* NiGaAlO$_{4}$ [Imma, No. 74], temperature: 300: Boltzmann equation in r2SCAN+U+rVV10 (remark: without scattering by spins) average lattice thermal conductivity at room temperature (dispersion-corrected r2SCAN+U) 41.6 W/m-K, r2SCAN+U BTE phonon thermal conductivity κ$_{ph}$ in the direction of poorest heat conduction at room temperature 40.25 W/m-K, ratio of κ$_{ph}$ along the most conductive direction to that along the least conductive (300 K, Boltzmann equation, r²SCAN+U) 1.06
* Ni2GeO4 [Fd-3m], temperature: 300: Boltzmann equation in r2SCAN+U+rVV10 (remark: without scattering by spins) average lattice thermal conductivity at room temperature (dispersion-corrected r2SCAN+U) 38.6 W/m-K, r2SCAN+U BTE phonon thermal conductivity κ$_{ph}$ in the direction of poorest heat conduction at room temperature 38.58 W/m-K, ratio of κ$_{ph}$ along the most conductive direction to that along the least conductive (300 K, Boltzmann equation, r²SCAN+U) 1.00